First-principles data

Calculations on the removal of one surface atom as SiCl2(g) on (2×1) Si(100) with H on every dimer atom, one each, after 1.7 nm⁻² of the H is displaced by Cl (1.18 nm² cell) with r2SCAN+rVV10 (remark: not checked against measurements; an upper bound) yield an E_removal (easiest site found, any ligands from the surface) of 5.74 eV.

Calculations on the removal of one surface atom as GeCl(g) on Cl/Si0.5Ge0.5(100)-(2×1) (one Cl per dimer atom) + 13.1 O(ads) per nm² (1.23 nm² cell) with RPBE//r2SCAN+rVV10 (remark: not checked against measurements; a rebuilt layer, which a real surface needn't reach; an upper bound; one random arrangement of the alloy) yield an E_removal (easiest site found, any ligands from the surface) of 4.02 eV.